Simulation summary

Crystal	Case	Method	Remark	Electron affinity E_vac − E_C (bulk E_C, surface with positive bound polarization charge) [eV]	E_ea relative to the bulk conduction-band edge (negatively polarised face) [eV]
slab model of the orthorhombic Pca21 HfO2 (101) surface (free-standing, 8 cation layers)	polar axis [001], H2O-covered surfaces (4 H2O/36 Å² each)	r²SCAN+rVV10	not checked against measurements; it may have no barrier to the lower form; some molecules are loosely bound and turn easily; sensitive to the arrangement of H; only metastable; the k-mesh can miss a band edge	0.56	2.81